First-principles data

With r²SCAN, we obtain for NiAs-type CrTe a max. atomic moment of 3.86 μB, a Js of 0.98 T, an absolute value of the spin polarization at EF of 100 % and a lowest energy among non-FM spin configurations, referenced to FM of 89 meV per magnetic atom. Measurements on it find an ordered moment of 2.45 μB (NiAs type, for Cr) and a saturation magnetisation of 0.31 T (NiAs type, 293 K). With r²SCAN, we obtain for Ba5GeN2 (P21/m) (remark: the magnetic order is undecided) a max. atomic moment of 0.05 μB, a Js of 0.01 T and an absolute value of the spin polarization at EF of 0.00 %. Calculations on As₃₂CaFe₁₅ (C2/m) with r²SCAN (remark: the magnetic order is undecided) yield a max. atomic moment of 1.79 μB, a Js of 0.11 T and an absolute value of the spin polarization at EF of 10 %. Calculations on CrGaNV (Pnma) with r²SCAN yield a max. atomic moment of 2.26 μB, a Js of 0.00 T, an absolute value of the spin polarization at EF of 0.00 % and a lowest energy among non-FM spin configurations, referenced to FM of -59 meV per magnetic atom.